Calculated properties

ZrAuAl (space group P-62m) | r2SCAN | N(EF) with SOC 0.32 per eV per atom
Mg3Pt4Ga4 (space group Immm) | r2SCAN | N(EF) with SOC 0.37 per eV per atom
CoZnSb (space group Pnma, no. 62) | r2SCAN | N(EF) with SOC 0.61 per eV per atom
Ba3Pt8Ag (space group R3m, no. 160) | r2SCAN | N(EF) with SOC 0.59 per eV per atom
Y6Bi5Te (space group C2/m, no. 12) | r2SCAN+rVV10 | N(EF) with SOC 0.22 per eV per atom
CeY2PuSe4 (space group P2/m, no. 10) | r2SCAN | N(EF) with SOC 0.65 per eV per atom
CaPtAu2Ga4 (space group R-3m, no. 166) | r2SCAN | N(EF) with SOC 0.37 per eV per atom
La8CoNiIr2 (space group Cmmm, no. 65) | r2SCAN | N(EF) with SOC 0.76 per eV per atom | cohesive energy including spin-orbit coupling 4.75 eV atom⁻¹
MgAu12Zn6 (space group R-3, no. 148) | r2SCAN | N(EF) with SOC 0.29 per eV per atom
TaNb3Mn8 (space group P1, no. 1) | r2SCAN | N(EF) with SOC 0.80 per eV per atom | cohesive energy including spin-orbit coupling 4.41 eV atom⁻¹
Ca2RhPt3Sb4 (space group P-4m2, no. 115) | r2SCAN | N(EF) with SOC 0.58 per eV per atom
AgRhIrO6 (space group P-31c, no. 163) | r2SCAN | N(EF) with SOC 0.59 per eV per atom
La2Ir4InGe3 (space group P-4m2, no. 115) | r2SCAN | N(EF) with SOC 0.53 per eV per atom
Fr2KCu2Cl6 (space group C2/m) | r2SCAN+rVV10 | N(EF) with SOC 0.68 per eV per atom
HfTiSbP (space group P-3m1, no. 164) | r2SCAN | N(EF) with SOC 0.28 per eV per atom
VW2Cr3 (space group P4/mmm, no. 123) | r2SCAN | N(EF) with SOC 0.35 per eV per atom | cohesive energy including spin-orbit coupling 4.96 eV atom⁻¹
Y2AgAu4Al3 (space group P-4m2) | r2SCAN | N(EF) with SOC 0.55 per eV per atom
RhPt9Sn2 (space group P4/mmm, no. 123) | r2SCAN | N(EF) with SOC 0.91 per eV per atom
ScNiPt2 (space group I4/mmm) | r2SCAN | N(EF) with SOC 0.74 per eV per atom | cohesive energy including spin-orbit coupling 5.53 eV atom⁻¹
Ba4ZnSn (space group C2/c, no. 15) | r2SCAN | N(EF) with SOC 0.45 per eV per atom
La7Rh4Ir (space group Cm) | r2SCAN | N(EF) with SOC 0.60 per eV per atom | cohesive energy including spin-orbit coupling 5.23 eV atom⁻¹
NbW5 (space group Cmmm) | r2SCAN | N(EF) with SOC 0.37 per eV per atom | cohesive energy including spin-orbit coupling 7.44 eV atom⁻¹
SrRh4Sn6 (space group I-42m, no. 121) | r2SCAN | N(EF) with SOC 0.27 per eV per atom
Ba3Bi2CdO9 (space group P-3m1, no. 164) | r2SCAN | N(EF) with SOC 0.08 per eV per atom